{"formula": "amorphous SiO2 with 4.1 OH per nm²", "case": "C atom (in C6H16NSi; bonded to 3 H and C; one of 2 alike) of the adsorbed product of the step O-H* + SiMe3(NEt2) → O-SiMe2(NEt2)* + CH4, coverage 0.69 per nm²", "xc": "r2SCAN ΔSCF on r2SCAN+rVV10 geometries", "remark": "its lab check passed, but had no case like this; one small patch, and a learned potential made the glass; the surface is metastable, as it has a lower form; the product may have lower forms", "C 1s XPS binding energy referred to the vacuum level of the surface before adsorption and calibrated to a single measured peak [eV]": 290.05}
{"formula": "O-precovered Ru(0001) (0.25 ML, hcp sites, 2×2)", "case": "C atom (in CH3; bonded to 3 H, and to Ru of the surface) of reacted HfCp2Me2 (split into C11H13Hf (on O) and CH3 (on Ru)), 0.99 nm⁻² coverage", "xc": "PBEsol ΔSCF on r2SCAN+rVV10 geometries", "remark": "its lab check passed, but had no case like this; other products may be lower", "carbon 1s electron binding energy below the Fermi level after calibration against a single experimental peak [eV]": 282.70}